Calculations on an O atom (neighbours Ga at 1.81 Å (which has 4 O), Zn at 1.98 Å (4 O), In at 2.10 Å (5 O); 3.25 Å from the defect) at an O vacancy (charge +1; the missing O was bonded to 2 In and 1 Ga; nearest metals Ga at 1.7 Å, In at 1.9 Å, In at 2.4 Å, Zn at 3.2 Å and Zn at 3.3 Å) in a-InGaZnO4 cooled at a rate of 3 × 10¹² K/s with LAK on r2SCAN geometries (remark: not checked against measurements; a learned potential made the glass; this form is never the stable one in HSE06) yield a ¹⁷O isotropic hyperfine coupling constant of -41.5 MHz, a smallest-magnitude principal value of the ¹⁷O hyperfine tensor of -30.5 MHz, a principal value of A(¹⁷O) with the second-largest magnitude of -30.6 MHz and a principal ¹⁷O hyperfine coupling constant of largest magnitude of -63.4 MHz.

With HSE06 on r2SCAN geometries, we obtain for an O atom (neighbours Zn at 1.95 Å (which has 4 O), Zn at 1.99 Å (4 O), Zn at 2.06 Å (4 O), In at 2.22 Å (4 O); 2.88 Å from the defect) at an O vacancy holding one H (charge 0; as H on metal; the missing O was bonded to 1 In and 3 Zn; nearest metals In at 1.9 Å, Zn at 1.9 Å, In at 2.4 Å, In at 2.6 Å and Zn at 3.2 Å) in a-In-Zn-O (cation ratio In:Zn = 1:2) (remark: not checked against measurements; a learned potential made the glass; it may ionize in a larger cell; this form is never the stable one in HSE06) a ¹⁷O isotropic hyperfine coupling constant of -50.8 MHz, a smallest-magnitude principal value of the ¹⁷O hyperfine tensor of -41.3 MHz, a principal value of A(¹⁷O) with the second-largest magnitude of -41.3 MHz and a principal ¹⁷O hyperfine coupling constant of largest magnitude of -69.8 MHz.

With LAK on r2SCAN geometries, we obtain for an O atom (neighbours Ga at 1.86 Å (which has 3 O), Zn at 1.97 Å (4 O), In at 2.15 Å (5 O); 2.86 Å from the defect) at an O vacancy (charge +1; the missing O was bonded to 1 Ga and 2 Zn; nearest metals Ga at 1.7 Å, Zn at 2.0 Å, Zn at 2.1 Å, Zn at 3.0 Å and Ga at 3.5 Å) in amorphous In-Ga-Zn oxide (In:Ga:Zn = 2:1:3) (remark: not checked against measurements; a learned potential made the glass; this form is never the stable one in HSE06) a ¹⁷O isotropic hyperfine coupling constant of -40.9 MHz, a smallest-magnitude principal value of the ¹⁷O hyperfine tensor of -30.6 MHz, a principal value of A(¹⁷O) with the second-largest magnitude of -30.9 MHz and a principal ¹⁷O hyperfine coupling constant of largest magnitude of -61.2 MHz.

Calculations on an O atom (neighbours Ga at 1.87 Å (which has 4 O), Ga at 1.90 Å (4 O), Zn at 2.05 Å (4 O), Zn at 2.19 Å (4 O); H at 2.22 Å; 2.22 Å from the defect) at interstitial H (charge 0; as H on metal; nearest metals Zn at 1.8 Å, Zn at 1.8 Å, Ga at 2.4 Å, Ga at 2.7 Å and Zn at 3.0 Å) in amorphous In-Ga-Zn oxide (In:Ga:Zn = 1:3:6) with HSE06 on r2SCAN geometries (remark: a learned potential made the glass; the structure isn't a minimum in HSE06; this form is never the stable one in HSE06) yield a ¹⁷O isotropic hyperfine coupling constant of -42.0 MHz, a smallest-magnitude principal value of the ¹⁷O hyperfine tensor of -28.5 MHz, a principal value of A(¹⁷O) with the second-largest magnitude of -28.5 MHz and a principal ¹⁷O hyperfine coupling constant of largest magnitude of -68.8 MHz.

Calculations on an O atom (neighbours Ga at 1.80 Å (which has 4 O), Zn at 1.88 Å (4 O), Zn at 1.96 Å (4 O); 2.3 Å from the defect) at interstitial H (charge 0; as H on metal; nearest metals Zn at 1.8 Å, Zn at 2.1 Å, Ga at 2.4 Å, Zn at 2.4 Å and Zn at 2.9 Å) in amorphous 1:1:4 indium-gallium-zinc oxide with HSE06 on r2SCAN geometries (remark: a learned potential made the glass; this form is never the stable one in HSE06) yield a ¹⁷O isotropic hyperfine coupling constant of -58.2 MHz, a smallest-magnitude principal value of the ¹⁷O hyperfine tensor of -38.7 MHz, a principal value of A(¹⁷O) with the second-largest magnitude of -39.3 MHz and a principal ¹⁷O hyperfine coupling constant of largest magnitude of -96.5 MHz.

Calculations on an O atom (neighbours Ga at 1.90 Å (which has 4 O), Zn at 1.99 Å (4 O), Zn at 2.00 Å (4 O), Zn at 2.04 Å (3 O); 3.24 Å from the defect) at an O vacancy holding one H (charge 0; as H on metal; the missing O was bonded to 1 Ga and 2 Zn; nearest metals Ga at 1.6 Å, Zn at 1.7 Å, Zn at 2.3 Å, Ga at 3.2 Å and Ga at 3.4 Å) in a-Ga-Zn-O (cation ratio Ga:Zn = 1:1) with HSE06 on r2SCAN geometries (remark: not checked against measurements; a learned potential made the glass; this form is never the stable one in HSE06) yield a ¹⁷O isotropic hyperfine coupling constant of -27.3 MHz, a smallest-magnitude principal value of the ¹⁷O hyperfine tensor of -19.8 MHz, a principal value of A(¹⁷O) with the second-largest magnitude of -19.9 MHz and a principal ¹⁷O hyperfine coupling constant of largest magnitude of -42.2 MHz.

With LAK on r2SCAN geometries, we obtain for an O atom (neighbours Ga at 1.86 Å (which has 4 O), Zn at 2.05 Å (4 O), Zn at 2.10 Å (5 O), Ga at 2.14 Å (5 O); 5.52 Å from the defect) at an O vacancy holding one H (charge 0; as H on metal; the missing O was bonded to 2 Ga; nearest metals Ga at 1.8 Å, Ga at 2.5 Å, Zn at 2.7 Å, Ga at 2.8 Å and Zn at 3.0 Å) in amorphous 1:4:1 indium-gallium-zinc oxide (remark: not checked against measurements; a learned potential made the glass; this form is never the stable one in HSE06) a ¹⁷O isotropic hyperfine coupling constant of -62.7 MHz, a smallest-magnitude principal value of the ¹⁷O hyperfine tensor of -49.4 MHz, a principal value of A(¹⁷O) with the second-largest magnitude of -49.5 MHz and a principal ¹⁷O hyperfine coupling constant of largest magnitude of -89.3 MHz.

With LAK on r2SCAN geometries, we obtain for an O atom (neighbours Ga at 1.84 Å (which has 4 O), Zn at 2.04 Å (5 O), In at 2.15 Å (6 O), In at 2.39 Å (5 O); 2.96 Å from the defect) at an O vacancy (charge +1; the missing O was bonded to 3 In; nearest metals In at 2.0 Å, In at 2.0 Å, In at 2.2 Å, Ga at 3.5 Å and Zn at 3.7 Å) in amorphous In-Ga-Zn oxide (In:Ga:Zn = 3:1:2) (remark: not checked against measurements; a learned potential made the glass; this form is never the stable one in HSE06) a ¹⁷O isotropic hyperfine coupling constant of -41.2 MHz, a smallest-magnitude principal value of the ¹⁷O hyperfine tensor of -33.2 MHz, a principal value of A(¹⁷O) with the second-largest magnitude of -33.3 MHz and a principal ¹⁷O hyperfine coupling constant of largest magnitude of -57.2 MHz.

With HSE06 on r2SCAN geometries, we obtain for an O atom (neighbours Ga at 1.88 Å (which has 4 O), Zn at 1.91 Å (3 O), Zn at 1.99 Å (5 O); 3.06 Å from the defect) at an O vacancy (charge +1; the missing O was bonded to 1 In, 1 Ga and 1 Zn; nearest metals In at 1.9 Å, Zn at 2.0 Å, Ga at 2.6 Å, Ga at 3.7 Å and Ga at 3.9 Å) in amorphous In-Ga-Zn oxide (In:Ga:Zn = 1:2:1) (remark: not checked against measurements; a learned potential made the glass; this form is never the stable one in HSE06) a ¹⁷O isotropic hyperfine coupling constant of -64.0 MHz, a smallest-magnitude principal value of the ¹⁷O hyperfine tensor of -44.0 MHz, a principal value of A(¹⁷O) with the second-largest magnitude of -44.0 MHz and a principal ¹⁷O hyperfine coupling constant of largest magnitude of -103 MHz.

With r²SCAN, we obtain for an O atom (neighbours Ga at 2.01 Å (which has 5 O), In at 2.09 Å (3 O), In at 2.23 Å (6 O), In at 2.49 Å (6 O); 3.33 Å from the defect) at an O vacancy holding one H (charge 0; as H on metal; the missing O was bonded to 2 In and 1 Ga; nearest metals Ga at 1.6 Å, In at 1.8 Å, In at 3.2 Å, Ga at 3.2 Å and Zn at 3.5 Å) in amorphous 2:1:2 indium-gallium-zinc oxide (remark: not checked against measurements; a learned potential made the glass; this form is never the stable one in HSE06) a ¹⁷O isotropic hyperfine coupling constant of -34.7 MHz, a smallest-magnitude principal value of the ¹⁷O hyperfine tensor of -24.9 MHz, a principal value of A(¹⁷O) with the second-largest magnitude of -25.2 MHz and a principal ¹⁷O hyperfine coupling constant of largest magnitude of -54.0 MHz.

With r²SCAN, we obtain for an O atom (neighbours Ga at 1.85 Å (which has 4 O), Ga at 1.86 Å (5 O), Ga at 2.11 Å (6 O); 2.23 Å from the defect) at an O vacancy (charge +1; the missing O was bonded to 4 Ga; nearest metals Ga at 1.7 Å, Ga at 2.1 Å, Ga at 2.2 Å, Ga at 2.3 Å and Ga at 3.3 Å) in amorphous Ga2O3 (remark: not checked against measurements; a learned potential made the glass; this form is never the stable one in HSE06) a ¹⁷O isotropic hyperfine coupling constant of -69.0 MHz, a smallest-magnitude principal value of the ¹⁷O hyperfine tensor of -57.1 MHz, a principal value of A(¹⁷O) with the second-largest magnitude of -57.7 MHz and a principal ¹⁷O hyperfine coupling constant of largest magnitude of -92.1 MHz.

With HSE06 on r2SCAN geometries, we obtain for an O atom (neighbours Ga at 1.87 Å (which has 5 O), Ga at 1.95 Å (5 O), In at 2.11 Å (3 O); 3.83 Å from the defect) at an O vacancy holding one H (charge 0; as H on metal; the missing O was bonded to 1 In and 3 Ga; nearest metals Ga at 2.1 Å, In at 2.1 Å, Ga at 2.3 Å, Ga at 2.4 Å and Ga at 3.3 Å) in a-In-Ga-O (cation ratio In:Ga = 1:2) (remark: not checked against measurements; a learned potential made the glass; this form is never the stable one in HSE06) a ¹⁷O isotropic hyperfine coupling constant of -41.6 MHz, a smallest-magnitude principal value of the ¹⁷O hyperfine tensor of -31.1 MHz, a principal value of A(¹⁷O) with the second-largest magnitude of -31.4 MHz and a principal ¹⁷O hyperfine coupling constant of largest magnitude of -62.3 MHz.

Calculations on an O atom (neighbours Ga at 1.84 Å (which has 3 O), Ga at 1.93 Å (5 O), Zn at 2.09 Å (4 O); 3.57 Å from the defect) at an O vacancy (charge +1; the missing O was bonded to 2 Ga and 2 Zn; nearest metals Ga at 2.2 Å, Ga at 2.3 Å, Zn at 2.4 Å, Zn at 2.6 Å and Ga at 3.5 Å) in a-Ga-Zn-O (cation ratio Ga:Zn = 2:1) with HSE06 on r2SCAN geometries (remark: not checked against measurements; a learned potential made the glass; this form is never the stable one in HSE06) yield a ¹⁷O isotropic hyperfine coupling constant of -52.0 MHz, a smallest-magnitude principal value of the ¹⁷O hyperfine tensor of -31.0 MHz, a principal value of A(¹⁷O) with the second-largest magnitude of -31.6 MHz and a principal ¹⁷O hyperfine coupling constant of largest magnitude of -93.5 MHz.

With HSE06 on r2SCAN geometries, we obtain for an O atom (neighbours Zn at 1.95 Å (which has 4 O), Zn at 1.98 Å (5 O), In at 2.16 Å (6 O), Zn at 2.17 Å (5 O); H at 2.28 Å; 2.28 Å from the defect) at interstitial H (charge 0; as H on metal; nearest metals Zn at 1.7 Å, Zn at 2.3 Å, In at 2.7 Å, Ga at 2.7 Å and Zn at 3.0 Å) in amorphous 1:1:2 indium-gallium-zinc oxide (remark: a learned potential made the glass; this form is never the stable one in HSE06) a ¹⁷O isotropic hyperfine coupling constant of -37.0 MHz, a smallest-magnitude principal value of the ¹⁷O hyperfine tensor of -7.0 MHz, a principal value of A(¹⁷O) with the second-largest magnitude of -8.0 MHz and a principal ¹⁷O hyperfine coupling constant of largest magnitude of -95.0 MHz.

Calculations on an O atom (neighbours Zn at 2.03 Å (which has 4 O), Ga at 2.14 Å (4 O), In at 2.20 Å (4 O), In at 2.26 Å (6 O); 2.7 Å from the defect) at an O vacancy (charge +1; the missing O was bonded to 2 In and 1 Ga; nearest metals Ga at 1.8 Å, In at 2.0 Å, In at 2.9 Å, In at 3.3 Å and Zn at 3.3 Å) in amorphous 3:1:1 indium-gallium-zinc oxide with HSE06 on r2SCAN geometries (remark: not checked against measurements; a learned potential made the glass; this form is never the stable one in HSE06) yield a ¹⁷O isotropic hyperfine coupling constant of -173 MHz, a smallest-magnitude principal value of the ¹⁷O hyperfine tensor of -150 MHz, a principal value of A(¹⁷O) with the second-largest magnitude of -152 MHz and a principal ¹⁷O hyperfine coupling constant of largest magnitude of -216 MHz.

With r²SCAN, we obtain for an O atom (neighbours Ga at 1.86 Å (which has 3 O), Ga at 1.88 Å (4 O), Zn at 1.96 Å (4 O); 2.74 Å from the defect) at an O vacancy holding one H (charge 0; as H on metal; the missing O was bonded to 1 Ga and 3 Zn; nearest metals Zn at 1.4 Å, Ga at 1.8 Å, Ga at 3.2 Å, Zn at 3.4 Å and Ga at 3.6 Å) in amorphous In-Ga-Zn oxide (In:Ga:Zn = 1:3:2) (remark: not checked against measurements; a learned potential made the glass; this form is never the stable one in HSE06) a ¹⁷O isotropic hyperfine coupling constant of -55.2 MHz, a smallest-magnitude principal value of the ¹⁷O hyperfine tensor of -44.4 MHz, a principal value of A(¹⁷O) with the second-largest magnitude of -44.8 MHz and a principal ¹⁷O hyperfine coupling constant of largest magnitude of -76.5 MHz.